First-principles data

Calculations on Cu on C's site in 3C-SiC (F-43m) (charge +2, 1 unpaired electron, no free-carrier scattering) with r2SCAN + T-matrix and Boltzmann transport (remark: this method missed its lab check on dopants that give free carriers; the defect's scattering is probably a little low; leaves out scattering by the defect's spin or reorientation; may not be converged in the phonon mesh; rough, as its electronic state depends on the k-points) yield a κ_lat(300 K) at a defect concentration of 1×10¹⁷ cm⁻³ of 500 W/(m K), a phonon thermal conductivity at 300 K and a defect density of 1 × 10¹⁸ cm⁻³ of 467 W/(m K), a κ_lat(300 K) at a defect concentration of 1×10¹⁹ cm⁻³ of 337 W/(m K) and a phononic thermal conductivity at 300 K with 1 × 10²⁰ defects per cubic centimeter of 142 W/(m K).

With PBEsol (partly with r2SCAN force constants) + T-matrix and Boltzmann transport, we obtain for W on the Ga site (WGa) in beta-Ga2O3 (octahedral Ga site, charge state +2, 1 unpaired electron, no free-carrier scattering, 1×10²⁰ cm⁻³, axes b < c < a) (remark: the same calculation in r2SCAN missed its lab check on dopants that give free carriers; the defect's scattering is probably a little low; leaves out scattering by the defect's spin or reorientation) an a-axis phonon thermal conductivity at 300 K of 10.1 W/(m K), a phonon thermal conductivity in the b direction at 300 K of 16.3 W/(m K) and a lattice thermal conductivity κL along c* at 300 K of 13.1 W/(m K).